Simulation summary

## Y2CoPdC in P4/mmm, No. 123
LDA (VWN) results
electronic density of states near the Fermi level (within about 0.2 eV): 0.480 states/eV per atom